Computed values

At the DFT-r2SCAN level, LaIrSi3 [#107] shows a N(E_F) with SOC of 0.29 per eV per atom and an E_coh with spin-orbit coupling of 5.73 eV/atom.

At the r2SCAN+rVV10 level, BaAu2AsSe4 [#23] shows a N(E_F) with SOC of 0.43 per eV per atom.

According to r2SCAN+rVV10, BaAu2VSe4 [#23] has a N(E_F) with SOC of 0.10 per eV per atom.

At the r2SCAN+rVV10 level, Cs2HgOH [#11] shows a N(E_F) with SOC of 0.54 per eV per atom.

According to r2SCAN+rVV10, Bi5S8 [#216] has a N(E_F) with SOC of 0.24 per eV per atom.

At the DFT-r2SCAN level, Y2PtSn [P21/m] shows a N(E_F) with SOC of 0.26 per eV per atom.

According to r2SCAN+rVV10, PtVSe5 [Cmcm] has a N(E_F) with SOC of 0.21 per eV per atom.

According to r2SCAN+rVV10, HfCuBi [I4/mmm] has a N(E_F) with SOC of 0.43 per eV per atom.

At the DFT-r2SCAN level, Sc4AuGa3 [P4/mmm] shows a N(E_F) with SOC of 0.52 per eV per atom.

At the DFT-r2SCAN level, PdAu2Bi [#59] shows a N(E_F) with SOC of 0.32 per eV per atom.

According to DFT-r2SCAN, La2NbPt3Si4 [#115] has a N(E_F) with SOC of 0.38 per eV per atom and an E_coh with spin-orbit coupling of 5.87 eV/atom.

According to DFT-r2SCAN, Zr5Fe2Sb [#140] has a N(E_F) with SOC of 0.82 per eV per atom.

At the DFT-r2SCAN level, Li4Y5Tl4 [#87] shows a N(E_F) with SOC of 0.36 per eV per atom.

According to DFT-r2SCAN, PaC2 (protactinium dicarbide) [#139] has a N(E_F) with SOC of 0.80 per eV per atom.

At the DFT-r2SCAN level, Hf3Fe4P4 [#71] shows a N(E_F) with SOC of 0.58 per eV per atom and an E_coh with spin-orbit coupling of 5.37 eV/atom.

According to DFT-r2SCAN, Ti4IrZn [C2/m] has a N(E_F) with SOC of 0.70 per eV per atom and an E_coh with spin-orbit coupling of 4.87 eV/atom.